First-principles data

Within HSE06, with r2SCAN's spin-orbit correction, KSn₃As₃ (Pnma) is found to have a calculated bandgap of the PV cell absorber of 0.86 eV.